According to r2SCAN meta-GGA, BaLa2O4 (Pnma) (temperature: 300) has a κ_L along the highest-κ direction at room temperature (r2SCAN, BTE) of 2.90 W m-1 K-1, a Tr(κ_L)/3 of the isotopically pure material at room temperature (BTE, r2SCAN functional) of 1.93 W m-1 K-1, a four-phonon scattering fraction for heat-carrying modes at room temperature from the Boltzmann transport equation with r2SCAN of 15.0 %, a MFP below which phonons contribute 50% of κ_lat at room temperature (r²SCAN, BTE) of 12.1 nm, a phononic thermal conductivity κ_ph parallel to the crystallographic a axis at room temperature from the BTE at the r2SCAN level of 1.55 W m-1 K-1 and a r2SCAN lattice thermal conductivity κ_L in the b direction at room temperature from the phonon Boltzmann equation of 2.90 W m-1 K-1.
At the r2SCAN meta-GGA level, Au₃SbO₄ (I4̄2m) shows a ρ of 9.51 g/cc, an energy above the lowest-energy combination of other phases of 585 meV/atom and a density of states at the Fermi level of 0.47 per eV per atom.